[HSEsol] SrCaSn (space group F-43m), (110) surface, 8.2 Å film: calculated energy gap = 0.38 eV
[r2SCAN] La4CSe3(010) slab (space group P2/c, no. 13), 8.4 Å thick: mean nearest-neighbor separation = 2.749 Å, separation of the film's two opposite outermost atomic planes = 6.616 Å, minimum nearest-neighbour distance = 2.453 Å
[r2SCAN] Ba2ZnGa4Ge3 (space group P-4m2), neutral Ga vacancy (site 2 of 3), 30-atom cell, from the pure elements: formation enthalpy = 0.06 eV
[r2SCAN] AlIn2As2Sb(010) slab (space group Cm, no. 8), 8.6 Å thick: valence band maximum below the vacuum level = 5.13 eV
[HSE06] AgYSi (space group Pnma, no. 62): D(E) averaged from about 0.4 eV below to about 0.4 eV above E_F = 0.136 states/eV per atom
[r2SCAN+SOC] TaAu2Cu (space group P4mm), (110) surface, 8.1 Å film: workfunction = 4.63 eV
[r2SCAN+D3(BJ)] SiBiTe3 (space group R-3, no. 148), nanosheet, 2L: hole conductivity effective mass (directional harmonic mean) = 0.646 m₀
[PBEsol] Pb5SnS4Se2 (space group P-3m1), (10-10) surface, 10.9 Å film: specific surface energy = 0.42 J/m2
[EAM (force field)] PdCo3Fe2 (space group P3m1, no. 156): Hill-averaged shear modulus G_H = 47.90 GPa, Young's modulus (Voigt–Reuss–Hill average) = 130.4 GPa, stiffness matrix element C11 = 222.2 GPa, stiffness matrix element C12 = 149.5 GPa, stiffness matrix element C13 = 98.49 GPa, stiffness matrix element C33 = 270.0 GPa
[HSE06] MgSn4Te5 (space group C2/m), neutral Te vacancy (site 2 of 3), 30-atom cell: calculated maximum gap around the Fermi energy = 0.326 eV, calculated highest occupied to lowest unoccupied eigenvalue gap = 0.326 eV
[PBEsol] Hf3Sr2BaO9 (space group P4/mmm, no. 123), substitutional yttrium on the hafnium site (site 1 of 2), 1 out of 6 (remark: doubtful: the moment doesn't fit the electron count, so bands are partly filled on this k-mesh): total magnetization of the cell = 0.566 μ_B, largest on-site spin moment = 0.082 μ_B
[PBEsol] InNi3 (space group P6_3/mmc, no. 194), substitutional gold on the nickel site, 1 out of 18: D(E) averaged from about 0.4 eV below to about 0.4 eV above E_F = 1.180 states/eV per atom, largest on-site spin moment = 0.147 μ_B
[SevenNet-l3i5 (machine-learned potential)] Co3NbTi2 (space group Imma, no. 74), neutral titanium-on-niobium antisite, 24 atoms per supercell, pure elements as reference: formation enthalpy = -0.60 eV
[PBEsol] rhombohedral BiAlO3 (space group R3c), P substituting for Bi, 1 in 8: substitutional energy = 0.11 eV
[HSE06] Sn6SiO8 (space group F-43m, no. 216), substitutional vanadium on the silicon site, 1 out of 4 (remark: doubtful: a missing or small moment may come from starting with too little spin, or none): substitutional energy = 2.09 eV
[HSE06] Zr2TiPt2Ni (space group P21/m): D(E) averaged from about 0.4 eV below to about 0.4 eV above E_F = 0.485 states/eV per atom
[MS1] SnNbY(100) slab (space group P4/nmm, no. 129), 10.4 Å thick (remark: doubtful: it includes the strain energy of another functional's geometry): specific surface energy = 1.55 J/m2
[PBEsol] RhLa3Se2(001) slab (space group I4/mmm, no. 139), 8.9 Å thick: workfunction = 2.85 eV
[HLE17] Pd4Mn(001) slab (space group I4/m, no. 87), 7.8 Å thick (remark: not the ground state): workfunction = 5.29 eV
[r2SCAN] Al7P2As3Sb2 (space group R3m, no. 160), neutral aluminum vacancy defect (site 4 of 7), cell size N_atoms = 56: average nearest-neighbor outward relaxation at the defect site = -0.009 Å, max. displacement of host atoms = 0.189 Å
[r2SCAN] BeAs2 (space group P21/c), neutral As vacancy (site 1 of 4), 48-atom cell: average nearest-neighbor outward relaxation at the defect site = 0.022 Å, max. displacement of host atoms = 0.266 Å
[r2SCAN] NaIO3 (sodium iodate) (space group Pnma, no. 62), (100)-oriented surface, 6.4 Å thick: valence band maximum below the vacuum level = 7.29 eV
[HSE06] Nb3As2P (space group Imm2, no. 44): calculated energy gap = 0.00 eV
[PET-OMat-S (machine-learned potential)] InPd2Y2(100) slab (space group P4/mbm, no. 127), 15.3 Å thick: specific surface energy = 1.16 J/m2